Calculated properties

DFT (r2SCAN) gives Cu at the Σ3 (112)[1-10] symmetric tilt grain boundary in fcc Al (substituting for Al 2.9 Å from the boundary plane, one solute atom per 0.78 nm²) (remark: this method missed its lab check) an energy of the segregated solute minus that of the solute on a substitutional site in bulk Al of 0.03 eV.